First-principles data

According to DFT (r2SCAN), Au2Ga2Te3Se in C2 has a theoretical band gap of 0.00 eV. At the DFT-PBEsol level, Ca2MgS3 in Immm (remark: without LO-TO splitting) shows a highest-frequency Γ mode without LO–TO splitting of 280 cm⁻¹. According to MACE-MPA-0 (machine-learned potential), Ti2GeO in R3m (remark: doubtful: it relaxed to a cell whose proportions differ from the given one's by over 8%) has an E_form of -1.44 eV per atom. At the PBEsol+DMFT level, FeGaSi in F-43m shows a long-time d-shell moment in the paramagnet (maximum over sites) of 0.434 μ_B, a maximum instantaneous local moment of a d shell of 1.708 μ_B and an effective mass enhancement of 1.454. According to PET-OMat-S (machine-learned potential), HgAl2Se2Te2 in C2 has a min. optical phonon freq. at Γ (imag. as negative) of 34.88 cm⁻¹. According to rVV10, Sn2SeS in Pm has a theoretical band gap of 0.54 eV. At the DFT-PBEsol level, BaCaCu2Zn2 in P-3m1 shows an atomic volume of 22.2 Å^3/atom. According to TPSS, In3Al2AsSb4 in R3m (remark: doubtful: it includes the strain energy of another functional's geometry) has an E_form of -0.11 eV per atom. At the DFT-PBEsol level, TiAgGa in P4/nmm shows a bulk modulus of 121 GPa. According to PET-OMat-S (machine-learned potential), CsRbLi2S2 in P4mm has an E_form of -1.19 eV per atom. At the HSEsol level, TaSiP in P4/nmm shows a theoretical band gap of 0.00 eV. According to hybrid DFT (HSE06), Ta4NiIr7 in C2/m has an atomic volume of 14.9 Å^3/atom. According to DFT (LDA), Pt3Ni2Au in P4/mmm (at 5 GPa) has a near-Fermi-level density of states (DOS, window half-width ≈ 0.2 eV) of 1.504 states/eV per atom, a spin polarization ratio near the Fermi energy of -17.17 % and a maximum site-projected spin moment of 0.435 μ_B. At the DD-r2SCANH level, Ba2SrSO6 in Fm-3m shows a theoretical band gap of 6.67 eV. At the DFT (LDA) level, At2Br in C2 shows an E_form of -0.37 eV per atom. At the DFT-PBEsol level, Hf3TiC2Ge2 in P3m1 (remark: doubtful) shows a near-Fermi-level density of states (DOS, window half-width ≈ 0.2 eV) of 0.346 states/eV per atom. At the PET-MAD-S 1.6 (machine-learned potential) level, Nb6MoW5 in Imm2 shows a polycrystalline shear wave velocity of 2.185 km s⁻¹ and an elastic Debye temperature θD of 284.5 K. According to DFT (r2SCAN), SnSi3O8 in Immm (on the lattice of SnGe3O8) has a theoretical minimum vertical band gap of 2.835 eV. According to rVV10, Ti2Cu3Ga in P4/mmm has an atomic volume of 14.5 Å^3/atom. At the HSE06+D3 level, Zr3S2Se4 in R3 shows a theoretical band gap of 1.23 eV. At the r2SCAN+D3(BJ) level, N in P63/mmc (+4.5% strain applied along the [11-20] axis) shows an elastic strain energy of -0.251 meV/atom and a longitudinal stress in uniaxial tension (+) or compression (−) of 0.159 GPa. According to hybrid DFT (HSE06), Ag3BiS2Te2 in C2 has an atomic volume of 29.2 Å^3/atom. At the DFT (r2SCAN) level, Ga4AlN4As in I-4m2 shows a near-Fermi-level density of states (DOS, window half-width ≈ 0.2 eV) of 0.071 states/eV per atom. At the SCAN level, Al4P2AsSb in Pmm2 shows an atomic volume of 23.0 Å^3/atom.